DFT results

C₄H₆O₂N₂ [P2₁/c, #14] / r2SCAN+rVV10 / electron density-of-states effective mass 4.3 m0 / NC (300 K) 2.3e+20 cm⁻³ / ΔE to next CB 0.00 eV / hole effective mass mh* 1.7 m0 / hole DOS mass mdh 3.0 m0 / effective valence band density of states (300 K) 1.3e+20 cm⁻³
As2 Ca1 Cd1 K2 [P4̄m2, #115] / r2SCAN+rVV10 / electron density-of-states effective mass 0.15 m0 / NC (300 K) 1.4e+18 cm⁻³ / ΔE to next CB 1.24 eV / hole effective mass mh* 1.1 m0 / hole DOS mass mdh 4.3 m0 / effective valence band density of states (300 K) 2.2e+20 cm⁻³